DFT results

When AlB5N6 [P3m1, #156] (under 6 GPa pressure) is calculated with DFT (PBEsol), the volume change is -1.731 %.
When FeNiF6 [R-3] (at 8 GPa) is calculated with r2SCAN meta-GGA, the volume change is -12.73 %.
We ran r²SCAN+rVV10 on Mo2Re2S3Te5 [P3m1, #156] (under 1 GPa pressure) and found that its volume change is -2.560 %.
We ran HSE06 hybrid DFT on TlPbGeO3F [P-6m2, #187] (under 5 GPa pressure) and found that its volume change is -9.154 %.
We ran r2SCAN meta-GGA on V5Te4 [I4/m, #87] (under 1.5 GPa pressure) (remark: doubtful) and found that its volume change is -2.812 %.
We ran DFT (PBEsol) on Ti2Co3Ni2Al3 [P4mm, #99] (under 6 GPa pressure) and found that its volume change is -2.989 %.
When PtSn2Nb2S10 [P-3m1] (at 6 GPa) is calculated with r²SCAN+D3(BJ), the volume change is -10.49 %.
When D022 NbPd3 [I4/mmm, #139] (under 4 GPa pressure) is calculated with r2SCAN meta-GGA, the volume change is -1.736 %.
When InGa3BAs5 [R3m] (at 2 GPa) is calculated with r2SCAN meta-GGA, the volume change is -2.523 %.
When Co2AgCuAl6 [P3m1, #156] (under 6 GPa pressure) is calculated with r2SCAN meta-GGA, the volume change is -4.204 %.
When Hf2SnS4Se2 [P3m1, #156] (under 2 GPa pressure) is calculated with HSE06+D3, the volume change is -6.869 %.
When FeCo5Al4 [P4/mmm, #123] (under 15 GPa pressure) is calculated with DFT (PBEsol), the volume change is -6.437 %.
When Mg3Ag2P2S [P4/mmm] (at 12 GPa) is calculated with r2SCAN meta-GGA, the volume change is -10.85 %.
We ran DFT (PBEsol) on Fe2C [I4/mcm] (at 8 GPa) and found that its volume change is -2.764 %.
We ran r²SCAN+D3(BJ) on Zr4S5Se2Te [P3m1, #156] (under 4 GPa pressure) and found that its volume change is -8.711 %.
When La2OSeF2 [R-3m, #166] (under 16 GPa pressure) is calculated with r2SCAN meta-GGA, the volume change is -11.68 %.
When Sn8Si7C [R3m, #160] (under 1 GPa pressure) is calculated with r2SCAN meta-GGA, the volume change is -1.474 %.
When layered LiNiO2 [R-3m] (at 2 GPa) is calculated with r2SCAN meta-GGA, the volume change is -1.353 %.
We ran r2SCAN meta-GGA on ZrSnSe2S2 [P-4, #81] (under 6 GPa pressure) and found that its volume change is -20.31 %.
When Ca4CdSn2 [R-3m, #166] (under 4 GPa pressure) is calculated with r2SCAN meta-GGA, the volume change is -9.118 %.
When Ag3CuBr8 [R-3m, #166] (under 1 GPa pressure) is calculated with r2SCAN meta-GGA, the volume change is -2.145 %.
When Sb3Ga3N5As [P3m1, #156] (under 1 GPa pressure) is calculated with r²SCAN+D3(BJ), the volume change is -2.567 %.
We ran r²SCAN+D3(BJ) on C6H16ClN [P31c] (at 2 GPa) and found that its volume change is -10.30 %.
When Hf4SnS9Se [P3m1] (at 8 GPa) is calculated with HSE06+D3, the volume change is -15.69 %.